According to r²SCAN+SOC, a neutral Nb vacancy (site 3 of 5) in Nb12Al3Sn (Pmmm) (32-atom cell, from the pure elements) (remark: doubtful: it includes the strain energy of another functional's geometry) has a defect formation energy of 2.49 eV.
According to r2SCAN, O-site F (FO) (3-fold site) in Na2MnTeO6 (R3) (1 of 24 replaced) has a calculated largest energy gap near the Fermi level of 1.048 eV and a calculated E_gap (HOMO-LUMO) of 1.048 eV.
At the r2SCAN level, the Co4Zn(1 1 0) surface (I4/m) (3.9 Å thin film) shows an electron work function of 4.56 eV.
According to optB88-vdW, YSiTe3 (P-31m) (remark: doubtful: it includes the strain energy of another functional's geometry) has an E_f of -0.80 eV per atom.
At the vdW-DF2 level, the La2ZnIn(1 1 0) surface (P4/mmm) (13.3 Å thin film) (remark: doubtful: it includes the strain energy of another functional's geometry) shows a surface energy of 0.66 J/m².
At the mBJ level, the neutral F vacancy (VF) (site 1 of 4) in InNH5OF4 (P-1) (simulation box of 24 atoms) shows a total magnetization of the cell of 1 Bohr magnetons and a largest atomic spin magnetic moment of 0.413 Bohr magnetons.
At the r2SCAN level, CoGaGe (F-43m) shows an a-axis length of 5.586 Å, a crystal density of 7.672 g/cc, an average nearest-neighbour interatomic distance of 2.419 Å and a minimum nearest-neighbour distance of 2.419 Å.
According to MACE-MPA-0 (machine-learned potential), Sc2Co3CuAu3 (Cm) (remark: doubtful: the cell and its end members may not have kept one structure) has a ΔH_mix relative to Sc2Co3Cu4 (Fmmm) and Sc2Co3Au4 (Fmmm) of -19.17 meV atom⁻¹.
At the optB88-vdW level, RuNi3SiGe (Pm) shows a D(E) averaged from about 0.4 eV below to about 0.4 eV above EF of 0.640 states/eV per atom.
According to HSE06, vanadium-site Mn (Mn_V) in C15 TaV2 (Fd-3m) (1 of 16 replaced) has an energy of substitution of 0.53 eV.
According to HSE06, the neutral O vacancy (VO) (next to 2 Cu and 1 Ru) in RuCuO4 (Pnc2) (simulation box of 24 atoms) has a D(E) averaged from about 0.4 eV below to about 0.4 eV above EF of 0.319 states/eV per atom.
According to r2SCAN, Hg-site In (InHg) (site 1 of 3) in Cd2Hg5Te7 (I-4m2) (1 of 10 replaced) (remark: doubtful) has an energy of substitution of -0.07 eV.
At the SCAN+rVV10 level, Te-site I (ITe) (site 3 of 4) in Cd5ZnS2Te4 (P1) (1 of 8 replaced) (remark: doubtful: it includes the strain energy of another functional's geometry) shows an energy of substitution of 0.66 eV.
At the PET-MAD-S 1.6+D3(BJ) (machine-learned potential) level, Na4H4ClF7 (Cm) shows a S-wave velocity of the polycrystalline material of 2.305 km/s and an elastic Debye temperature θD of 338.3 K.
According to PBEsol, a neutral Bi-on-Mo antisite in MoBiO4 (Pnc2) (24-atom cell) has a D(E) averaged from about 0.4 eV below to about 0.4 eV above EF of 0.253 states/eV per atom, a total magnetization of the cell of 0.000 Bohr magnetons and a largest atomic spin magnetic moment of 0.000 Bohr magnetons.
According to HSE06, the Cs2RhF4Cl2(1 0 0) surface (I4/mmm) (6.9 Å thin film) has a surface energy of 0.12 J/m².
According to LDA, a neutral B interstitial defect (B_i) in PtAgBi2O6 (R3) (simulation box of 30 atoms) has a D(E) averaged from about 0.4 eV below to about 0.4 eV above EF of 0.053 states/eV per atom.
At the HISS level, the SrBi2O6(10-11) surface (P63/mcm) (6.6 Å thin film) shows a calculated band gap of 3.29 eV. In experiments on bulk SrBi2O6 (P-31m), the optical gap is 1.93 eV (diffuse reflectance).
At the PBEsol level, the AuPb3(1 0 1) surface (I-42m) (8.0 Å thin film) shows an average nearest-neighbour interatomic distance of 2.946 Å, a z_max − z_min of the slab's atomic positions of 6.135 Å and a minimum nearest-neighbour distance of 2.870 Å.
At the HSE06 level, Co-site Fe (FeCo) in Co2Al3Si (Fd-3m) (1 of 8 replaced) shows an energy of substitution of 0.99 eV.
At the LDA level, Mo substituting for Ti in ZrTi2V3C6 (C2/m) (1 in 4) shows a D(E) averaged from about 0.4 eV below to about 0.4 eV above EF of 0.432 states/eV per atom.
According to SCAN+rVV10, CsAsH2 (Cm) has an effective mass of electrons of 0.46 m₀.
At the mBEEF level, Se-site S (SSe) (site 2 of 4) in KAsSe2 (Cc) (1 of 16 replaced) (remark: doubtful: it includes the strain energy of another functional's geometry) shows an energy of substitution of -0.13 eV.
According to MACE-MPA-0 (machine-learned potential), In-site Ti (TiIn) in InAl2BN4 (P-42m) (1 of 8 replaced) has an energy of substitution of -4.29 eV.